DFT results

Formula	System	Method	Remark	Result
amorphous HfO2 with 6.7 OH per nm², then modified (added HF: 1.7 per nm²)	recoil ejection of HfF(OH) from the surface, E_recoil = 10.69 eV applied to HfF(OH) as a whole along the outward surface normal, 4 Hf-O surface bonds, Hf 2.06 Å below the topmost atom, 1.19 nm² cell, 0 K, single trajectory, desorbing fragment = kicked atoms and any ligands dragged along, minus those lost	r2SCAN molecular dynamics	may be off, as the trajectory didn't conserve energy well; a learned potential made the glass	local magnetic moment of the ejected fragment (atomic spheres) at 264.75 fs 0.00 Bohr magnetons; local magnetic moment of the ejected fragment (atomic spheres) at 343.86 fs 0.00 Bohr magnetons
initially bare Cu(111), then modified (added H: 6.1 per nm²)	recoil ejection of Cu from the surface, kick along the outward normal to the Cu atom, which has 9 Cu-Cu and 2 Cu-H bonds to the surface and lies 0.94 Å below the highest atom, 0.66 nm² cell at 0 K, one trajectory after a recoil of 5.279 eV, the departing fragment being the kicked atoms with any ligands that hung on them, less any that have broken away	r2SCAN molecular dynamics	-	local magnetic moment of the ejected fragment (atomic spheres) at 13.99 fs 0.00 Bohr magnetons; local magnetic moment of the ejected fragment (atomic spheres) at 27.19 fs 0.00 Bohr magnetons; local magnetic moment of the ejected fragment (atomic spheres) at 40.39 fs 0.00 Bohr magnetons; local magnetic moment of the ejected fragment (atomic spheres) at 55.79 fs 0.00 Bohr magnetons; local magnetic moment of the ejected fragment (atomic spheres) at 73.39 fs 0.00 Bohr magnetons; local magnetic moment of the ejected fragment (atomic spheres) at 99.79 fs 0.00 Bohr magnetons